DFT results

[GFN1-xTB (tight binding)] ZrTi3O8 (P1), +1% biaxial strain in the (001) plane, other dimensions held (remark: doubtful: it relaxed to a cell whose proportions differ from the given one's by over 8%): computed minimum direct band gap = 2.220 eV
[PBE] WMo₃Te₈ (Pmm2, #25), (010) biaxial strain, ε = -1%: computed minimum direct band gap = 0.923 eV
[PBE0] cuprite Cu₂O: computed minimum direct band gap = 2.740 eV [expt.: band gap = 2.1 eV (cuprite)]
[PBE] MoW₃S₂Se₆, two-dimensional (2D) nanosheet, +1% in-plane biaxial strain: computed minimum direct band gap = 1.545 eV